First-principles data

6-atom Cu cluster on TiN(111), with a full layer of O in the places of the next N, and H on one O in three, most stable flat-lying geometry by r2SCAN+rVV10 (remark: an idealized termination; the flat form isn't level) => shortest intracluster Cu–Cu distance 2.34 Å, shortest interatomic distance to O in the surface 1.92 Å, net Bader charge of the cluster 0.51 e, total Hirshfeld spin moment of the cluster 0.0 μB, cluster–support adhesion energy, E_adh (gas-phase cluster fixed in the adsorbed geometry as reference, positive for binding) 3.58 eV
adsorbed Cu cluster of size n = 3 on an isolated MoS2 monolayer with a 1/16 fraction of S vacancies in its top S plane, most stable flat-lying geometry by r2SCAN+rVV10 => shortest intracluster Cu–Cu distance 2.33 Å, shortest interatomic distance to S in the surface 2.30 Å, net Bader charge of the cluster 0.65 e, total Hirshfeld spin moment of the cluster 0.2 μB, cluster–support adhesion energy, E_adh (gas-phase cluster fixed in the adsorbed geometry as reference, positive for binding) 5.15 eV
cluster of 3 Cu atoms on pristine, unpassivated wurtzite ZnO(10-10), most stable flat-lying geometry by r2SCAN+rVV10 => shortest intracluster Cu–Cu distance 2.31 Å, shortest interatomic distance to O in the surface 1.91 Å, net Bader charge of the cluster 0.47 e, total Hirshfeld spin moment of the cluster 0.6 μB, cluster–support adhesion energy, E_adh (gas-phase cluster fixed in the adsorbed geometry as reference, positive for binding) 4.52 eV
adsorbed Cu cluster of size n = 4 on Ta(110), most stable flat-lying geometry by r2SCAN+rVV10 => shortest intracluster Cu–Cu distance 2.65 Å, shortest interatomic distance to Ta in the surface 2.56 Å, net Bader charge of the cluster -1.70 e, total Hirshfeld spin moment of the cluster 0.0 μB, cluster–support adhesion energy, E_adh (gas-phase cluster fixed in the adsorbed geometry as reference, positive for binding) 12.61 eV
adsorbed Cu cluster of 5 atoms on alpha-cristobalite SiO2 (101) having 4.9 NH2 sites per nm², most stable structure that is 3D or stands on the surface by r2SCAN+rVV10 (remark: may include a change of the surface itself; the surface is metastable, as it has a lower form) => shortest intracluster Cu–Cu distance 2.32 Å, shortest interatomic distance to N in the surface 2.01 Å, net Bader charge of the cluster -0.14 e, total Hirshfeld spin moment of the cluster 0.9 μB, cluster–support adhesion energy, E_adh (gas-phase cluster fixed in the adsorbed geometry as reference, positive for binding) 2.86 eV
Cu_5/m-HfO2(-111) (clean surface), most stable structure that is 3D or stands on the surface by r2SCAN+rVV10 => shortest intracluster Cu–Cu distance 2.24 Å, shortest interatomic distance to O in the surface 1.85 Å, net Bader charge of the cluster 0.17 e, total Hirshfeld spin moment of the cluster 0.8 μB, cluster–support adhesion energy, E_adh (gas-phase cluster fixed in the adsorbed geometry as reference, positive for binding) 5.15 eV
a 3-atom Cu cluster on Cu(111), lowest flat-lying form by r2SCAN+rVV10 => shortest intracluster Cu–Cu distance 2.44 Å, shortest interatomic distance to Cu in the surface 2.39 Å, net Bader charge of the cluster 0.09 e, total Hirshfeld spin moment of the cluster 0.0 μB, cluster–support adhesion energy, E_adh (gas-phase cluster fixed in the adsorbed geometry as reference, positive for binding) 6.49 eV
5-atom copper nucleus on the clean GaAs(110) surface, most stable flat-lying geometry by r2SCAN+rVV10 (remark: may include a change of the surface itself; an atom lies within the surface; the flat form isn't level) => shortest intracluster Cu–Cu distance 2.38 Å, shortest interatomic distance to As in the surface 2.36 Å, net Bader charge of the cluster 0.58 e, total Hirshfeld spin moment of the cluster 0.0 μB, cluster–support adhesion energy, E_adh (gas-phase cluster fixed in the adsorbed geometry as reference, positive for binding) 9.06 eV
Cu_5 on bare Si(100)-p(2×2) with tilted (buckled) dimers, most stable structure that is 3D or stands on the surface by r2SCAN+rVV10 (remark: an atom lies within the surface) => shortest intracluster Cu–Cu distance 2.37 Å, shortest interatomic distance to Si in the surface 2.34 Å, total Hirshfeld spin moment of the cluster 0.0 μB, cluster–support adhesion energy, E_adh (gas-phase cluster fixed in the adsorbed geometry as reference, positive for binding) 10.45 eV
adsorbed Cu cluster of size n = 5 on Mo(110), most stable structure that is 3D or stands on the surface by r2SCAN+rVV10 => shortest intracluster Cu–Cu distance 2.33 Å, shortest interatomic distance to Mo in the surface 2.49 Å, net Bader charge of the cluster -0.93 e, total Hirshfeld spin moment of the cluster 0.0 μB, cluster–support adhesion energy, E_adh (gas-phase cluster fixed in the adsorbed geometry as reference, positive for binding) 10.62 eV
a 3-atom Cu cluster on bare α-Al2O3(0001), lowest heaped or upright form by r2SCAN+rVV10 => shortest intracluster Cu–Cu distance 2.26 Å, shortest interatomic distance to O in the surface 2.06 Å, net Bader charge of the cluster 0.00 e, total Hirshfeld spin moment of the cluster 0.7 μB, cluster–support adhesion energy, E_adh (gas-phase cluster fixed in the adsorbed geometry as reference, positive for binding) 3.07 eV
a 2-atom Cu cluster on bare hexagonal La2O3(0001), lowest flat-lying form by r2SCAN+rVV10 => shortest intracluster Cu–Cu distance 2.22 Å, shortest interatomic distance to O in the surface 1.94 Å, net Bader charge of the cluster -0.03 e, total Hirshfeld spin moment of the cluster 0.0 μB, cluster–support adhesion energy, E_adh (gas-phase cluster fixed in the adsorbed geometry as reference, positive for binding) 2.24 eV